Computed values

When Rh2PdSi2 in P4/mbm is calculated with r2SCAN meta-GGA, the computed bandgap energy is 0.00 eV. We ran vdW-DF-cx on a 2D sheet of WReS4 (tungsten rhenium sulfide) in Pmmn, orthorhombic (3L) and found that its computed bandgap energy is 0.00 eV. When the Rh-Cu-Al compound RhCu2Al4 in Cmmm, orthorhombic is calculated with PBEsol+DMFT, the largest persistent d-electron local moment in the paramagnet is 0.012 μ_B and the largest instantaneous d-electron local moment is 1.091 μ_B. We ran DD-RSH-CAM on Sb replacing Zn (SbZn) (next to 1 Se and 3 Te) in MgSe2Te2Zn3 in P3m1, trigonal (site fraction 1/12) and found that its computed E_gap (HOMO-LUMO) is 0.000 eV. When ScBiS2 (scandium bismuth sulfide) in C2/c, monoclinic is calculated with r2SCAN meta-GGA, the computed bandgap energy is 0.00 eV. When VGeSb in P4/nmm is calculated with DFT-LDA, the electronic density of states near the Fermi level (within about 0.2 eV) is 0.344 states/eV per atom. We ran DFT (PBEsol) on the Pd-Ru compound PdRu6 in C2/m, monoclinic and found that its volume per atom is 13.5 Å3/atom. We ran r2SCAN meta-GGA on LaBiO3 (lanthanum bismuth oxide) in Pnma, orthorhombic and found that its harmonic average of the effective mass of holes over crystal directions is 1.220 m_e. When a (001) slab of ZrFe4Si2 (zirconium iron silicide) in P42/mnm, tetragonal (d_slab = 5.5 Å) is calculated with DFT (PBEsol), the workfunction is 4.69 eV. When Zr5C4 (zirconium carbide) in R-3m, rhombohedral is calculated with PET-OMAD-S (machine-learned potential), the compression modulus is 160 GPa. When As replacing Si (AsSi) in HfNi2Si2 (hafnium nickel silicide) in I4/mmm, tetragonal (site fraction 1/18) is calculated with AM05, the electronic density of states near the Fermi level (within about 0.4 eV) is 0.518 states/eV per atom. When Nb replacing Mo (NbMo) in D019 Ir3Mo (16.7% Nb substitution) is calculated with r2SCAN meta-GGA, the electronic density of states near the Fermi level (within about 0.4 eV) is 0.559 states/eV per atom. When Sn replacing Zr (SnZr) in BaZrO3 (barium zirconate) in I4/mcm, tetragonal (site fraction 1/8) is calculated with DFT (PBEsol), the a-axis lattice constant is 5.891 Å, the c-axis length is 8.359 Å, the ⟨d⟩ from the doped site to its 6 NNs is 2.079 Å and the per-atom volume change ΔV/V0 is -0.478 %. When the (100) surface of Ag2S3 in Fdd2 (6.0 Å film) is calculated with r2SCAN meta-GGA, the ionization potential (IP) is 5.76 eV. When a 2D sheet of CaCl2O2Pb2 in C2/m, monoclinic (1-layer slab) is calculated with rVV10, the electron band mass is 0.43 m_e. We ran DFT (PBEsol) on a (110) slab of Sr2OsH6 (strontium osmium hydride) in Fm-3m, cubic (d_slab = 10.7 Å) and found that its specific surface energy is 0.76 J/m². When a (101) slab of Hf-Ti-Zn compound HfTi2Zn3 in P4/mmm, tetragonal (d_slab = 12.0 Å) is calculated with DFT-LDA, the workfunction is 4.10 eV. When a (010) slab of Mg-Sc-Cu compound MgSc6Cu5 in Cmmm, orthorhombic (d_slab = 20.8 Å) is calculated with BEEF-vdW (remark: doubtful: it includes the strain energy of another functional's geometry), the specific surface energy is 1.26 J/m². We ran HSE06 hybrid DFT on Bi5Sb7 in Cm (remark: doubtful: it includes the strain energy of another functional's geometry) and found that its formation enthalpy is 0.00 eV atom⁻¹. We ran r2SCAN meta-GGA on LaRhNiP2 in P4/nmm and found that its electronic density of states near the Fermi level (within about 0.2 eV) is 0.361 states/eV per atom. When a neutral Ni-on-Cu antisite defect (NiCu) (next to 4 Ag, 4 Cu and 4 Sn) in Ag-Cu-Ni-Sn compound Ag2Cu3NiSn2 in Pmm2, orthorhombic (32-atom host supercell, chemical potentials taken from the elemental phases) is calculated with vdW-DF2 (remark: doubtful: it includes the strain energy of another functional's geometry), the formation energy E_f is -0.31 eV. When MgPt6Al in P4/mmm is calculated with vdW-DF-cx, the electronic density of states near the Fermi level (within about 0.4 eV) is 0.677 states/eV per atom. When Pb substituting for In (site 1 of 5) in Ba2In7Al in C222 (1 in 21) is calculated with HSE06 hybrid DFT (remark: doubtful: it includes the strain energy of another functional's geometry), the energy of substitution is 0.28 eV. When Hf replacing Ta (HfTa) (site 1 of 2) in TiTaC (titanium tantalum carbide) in R3m, rhombohedral (site fraction 1/8) is calculated with r2SCAN-L (remark: doubtful: it includes the strain energy of another functional's geometry), the energy of substitution is -0.22 eV.